First-principles data

We ran EAM (force field) on the Cu-Pd compound Cu₇Pd₂ [P3̄1m] and found that its softest optical mode frequency at q = 0 (negative if unstable) is 69.38 cm^-1.
We ran r2SCAN+D3(BJ) on C₂H₉N₄O₄As [Cc] (at 1.5 gigapascals) and found that its softest optical mode frequency at q = 0 (negative if unstable) is 41.66 cm^-1.
When PuIr₃B₂ (plutonium iridium boride) [P6/mmm] ((0001) biaxial strain, ε = +0.8%) is calculated with MACE-MPA-0 (machine-learned potential), the softest optical mode frequency at q = 0 (negative if unstable) is 69.97 cm^-1.
When HfGeO4 [I-4m2] is calculated with SevenNet-l3i5+D3(BJ) (machine-learned potential), the softest optical mode frequency at q = 0 (negative if unstable) is 131.2 cm^-1.
When BaPbTa2Se6 [P4/mmm] is calculated with DFT-PBEsol, the softest optical mode frequency at q = 0 (negative if unstable) is -71.45 cm^-1.
When Mo₃Se₂S₂ [C2/m] is calculated with PET-OMat-S (machine-learned potential), the softest optical mode frequency at q = 0 (negative if unstable) is 134.1 cm^-1.
We ran SevenNet-l3i5 (machine-learned potential) on the Zr-Co-Pd-Pt compound Zr₈Co₆PdPt [P2/m] (remark: doubtful: it relaxed to a cell whose proportions differ from the given one's by over 8%) and found that its softest optical mode frequency at q = 0 (negative if unstable) is 22.03 cm^-1.
When Pd₃Si (palladium silicide) [Pm3̄m] is calculated with MACE-MPA-0 (machine-learned potential), the softest optical mode frequency at q = 0 (negative if unstable) is -60.23 cm^-1.
We ran DFT-PBEsol on Ga2Al4As3Sb3 [P3m1] and found that its softest optical mode frequency at q = 0 (negative if unstable) is 32.97 cm^-1.
When SnHg₂STe₂ [P3m1] is calculated with SG4, the softest optical mode frequency at q = 0 (negative if unstable) is 22.94 cm^-1.
We ran rVV10 on C₃H₃IN₂O₃ [P2₁/m] (at 4.5 gigapascals) and found that its softest optical mode frequency at q = 0 (negative if unstable) is 56.82 cm^-1.
We ran AM05 on InBr (indium bromide) [Cmcm] and found that its softest optical mode frequency at q = 0 (negative if unstable) is 18.38 cm^-1.
We ran SevenNet-0 (machine-learned potential) on Rb2TlAs [Amm2] and found that its softest optical mode frequency at q = 0 (negative if unstable) is 34.39 cm^-1.
We ran PET-MAD-S 1.6 (machine-learned potential) on the Na-Cu-Ca-Bi compound Na₂Cu₂CaBi₂ [R3̄m] and found that its softest optical mode frequency at q = 0 (negative if unstable) is 45.03 cm^-1.
We ran PET-MAD-S 1.6 (machine-learned potential) on B₂PN [I4̄2d] and found that its softest optical mode frequency at q = 0 (negative if unstable) is 408.3 cm^-1.
When the Mn-Pt-Fe compound MnPtFe₄ [Cmmm] is calculated with PET-OMat-S (machine-learned potential), the softest optical mode frequency at q = 0 (negative if unstable) is 72.24 cm^-1.
When In₂ZrCl₆ (indium zirconium chloride) [P3̄1m] is calculated with rev-vdW-DF2, the softest optical mode frequency at q = 0 (negative if unstable) is -29.57 cm^-1.
We ran BEEF-vdW on the Zr-Mn-Co-Sn compound ZrMnCoSn [F4̄3m] and found that its softest optical mode frequency at q = 0 (negative if unstable) is 189.7 cm^-1.
When the Pd-Pt-Au compound PdPtAu₇ [P3̄1m] is calculated with PET-OMat-S (machine-learned potential), the softest optical mode frequency at q = 0 (negative if unstable) is 22.49 cm^-1.
We ran PET-OMat-S (machine-learned potential) on the Pt-Co compound Pt₇Co [Fm3̄m] and found that its softest optical mode frequency at q = 0 (negative if unstable) is 60.40 cm^-1.
We ran MACE-MPA-0 (machine-learned potential) on La₂Si₂O₇ [Fd3̄m] and found that its softest optical mode frequency at q = 0 (negative if unstable) is 51.41 cm^-1.
When the Ta-Fe compound TaFe₂ [Fd3̄m] is calculated with hybrid DFT (HSE06), the softest optical mode frequency at q = 0 (negative if unstable) is 112.0 cm^-1.
We ran PET-OMat-S (machine-learned potential) on the Mo-Cr-Mg compound MoCr₄Mg [F4̄3m] and found that its softest optical mode frequency at q = 0 (negative if unstable) is 184.3 cm^-1.
When CaMnCl₆ (calcium manganese chloride) [R3̄] is calculated with PET-OMat-S (machine-learned potential), the softest optical mode frequency at q = 0 (negative if unstable) is 80.14 cm^-1.